Calculations on orthorhombic LaO9Sb3 (No. 63) with r2SCAN meta-GGA yield a principal EFG component V_zz at the La site of -32.9 ×10²¹ V/m², an asymmetry parameter of the electric field gradient at La of 0.79, a magnitude of the La quadrupole coupling constant of 164 MHz and a highest-frequency La NQR line of 32.8 MHz.

With r2SCAN meta-GGA, we obtain for monoclinic Ga2Mg3Sr2 (No. 12) a mean atoms-in-molecules (AIM) charge on Sr of 1.26 e, a mean atoms-in-molecules (AIM) charge on Mg of 0.93 e and a mean atoms-in-molecules (AIM) charge on Ga of -2.65 e.

With HSE06 hybrid DFT, we obtain for triclinic CrLi4O12W3 (No. 1) a theoretical band gap of 1.06 eV.

With r2SCAN meta-GGA, we obtain for tetragonal AgCuSc2 (No. 123) a mean imaginary part of the interband dielectric function from 800 to 2500 nm of 18.

With r2SCAN+rVV10, we obtain for triclinic S4Tl4Zr (No. 2) a density-of-states mass of conduction electrons of 1.2 m_e, an effective conduction band density of states (300 K) of 3.2e+19 cm⁻³, a gap to the next-higher conduction band of 0.14 eV, a m_h* of 1.8 m_e, a hole density-of-states effective mass of 3.1 m_e and an effective density of states at the valence band edge at 300 K of 1.3e+20 cm⁻³.

Calculations on the 151Eu Mössbauer spectrum of tetragonal CH3EuO7S (No. 78) with r2SCAN+rVV10 yield an isomeric shift of Eu referred to EuF3 of 0.4 mm/s.

With r2SCAN+rVV10, we obtain for trigonal phosphorus triiodide (No. 162) a ΔE_hull of 52 meV/atom, an atomization energy per atom of 1.99 eV/atom, a ρ of 4.85 g/cm³ and a spin-orbit-corrected formation energy per atom of -0.010 eV/atom. Experiment gives PI3 (P63) a formation enthalpy of -10.9 kcal/mol, or -0.118 eV/atom (298 K, relative to white phosphorus). Experiment gives PI3 (hexagonal, P63) a density of 4.18 g/cm³ (X-ray density).

Calculations on tetragonal AsCaPd2Si (No. 107) with r2SCAN meta-GGA yield a plasma energy ħω_p of 4.46 eV, a root-mean-square Fermi velocity of 5.66 ×10⁵ m/s, a ρ_0λ product of 14.3 ×10⁻¹⁶ Ω m², a ħω_p,min of 3.83 eV, a largest principal plasma frequency of 5.52 eV and a best-axis ρλ of 10.0 ×10⁻¹⁶ Ω m².